First-principles data

According to r2SCAN, Ga2SSe2TeZn (P1, triclinic) has a mean electronic relative permittivity of 7.015 and a long-wavelength refractive index (mean over directions) of 2.648. According to r2SCAN+D3(BJ), gallium antimonate (P21/c, monoclinic) has a mean electronic relative permittivity of 4.049 and a long-wavelength refractive index (mean over directions) of 2.012. At the r2SCAN level, O3RaTi (Pm-3m, cubic) shows a mean electronic relative permittivity of 6.224, a long-wavelength refractive index (mean over directions) of 2.495 and a birefringence (extraordinary less ordinary index) of 0.000. According to r2SCAN, YSbO3 (R3m) has a mean electronic relative permittivity of 3.691, a long-wavelength refractive index (mean over directions) of 1.921 and a birefringence (extraordinary less ordinary index) of -0.070. At the PBEsol+D3(BJ) level, Ge3Mg2O8 (C2/m, monoclinic) shows a mean electronic relative permittivity of 3.443 and a long-wavelength refractive index (mean over directions) of 1.855. At the N12 level, K2NbO6Ta (Imm2, orthorhombic) ((010) plane strained biaxially by +2%, remaining dimensions unchanged) shows a mean electronic relative permittivity of 4.899 and a long-wavelength refractive index (mean over directions) of 2.213. As measured, KTa0.5Nb0.5O3 (alloy) has a refractive index of 2.275 (film, at 488 nm). According to BLYP, cubic boron monoarsenide has a mean electronic relative permittivity of 9.753, a long-wavelength refractive index (mean over directions) of 3.123 and a birefringence (extraordinary less ordinary index) of 0.000. Experimentally, it has a refractive index of 3.29 (zincblende, 298 K). According to PBEsol, C2F4Lu3Sc (Cm, monoclinic) (remark: doubtful) has a mean electronic relative permittivity of 6.537 and a long-wavelength refractive index (mean over directions) of 2.557. At the r2SCAN+D3(BJ) level, LaLi2ScTe4 (P2/m, monoclinic) (in the unit cell of Li2LaYTe4) (remark: doubtful) shows a mean electronic relative permittivity of 7.722 and a long-wavelength refractive index (mean over directions) of 2.779. At the PBEsol level, scandium orthotantalate (Cmc21, orthorhombic) shows a mean electronic relative permittivity of 4.973 and a long-wavelength refractive index (mean over directions) of 2.230. According to r2SCAN, NiAs-type BaO (P63/mmc) has a mean electronic relative permittivity of 4.179, a long-wavelength refractive index (mean over directions) of 2.044 and a birefringence (extraordinary less ordinary index) of 0.046. In experiments on BaO (Fm-3m), the refractive index is 1.98 (at 589.3 nm, 293 K). In experiments on BaO (rocksalt, Fm-3m), the electronic permittivity is 3.83. At the GAM level, AlCd3O6Sc (R3m, rhombohedral) (remark: doubtful) shows a mean electronic relative permittivity of 4.621 and a long-wavelength refractive index (mean over directions) of 2.150. According to PBEsol, Ag2SnPbBr6 (Cm) has a mean electronic relative permittivity of 4.746 and a long-wavelength refractive index (mean over directions) of 2.179. At the PBEsol level, GaNOZn (Pca21, orthorhombic) (remark: doubtful) shows a mean electronic relative permittivity of 5.420 and a long-wavelength refractive index (mean over directions) of 2.328. According to PBEsol, Al2SnTe (I-42d, tetragonal) (remark: doubtful) has a mean electronic relative permittivity of 13.66, a mean lattice thermal conductivity at 300 K of 14.53 W/(m K), a lattice thermal conductivity across the c axis at 300 K of 15.15 W/(m K), a lattice thermal conductivity along the c axis at 300 K of 13.28 W/(m K), a mean lattice thermal conductivity at 300 K with a single isotope of each element of 15.08 W/(m K) and a long-wavelength refractive index (mean over directions) of 3.696. At the PBEsol level, H8PdPtSr2 (C2/m, monoclinic) shows a mean electronic relative permittivity of 5.773 and a long-wavelength refractive index (mean over directions) of 2.403.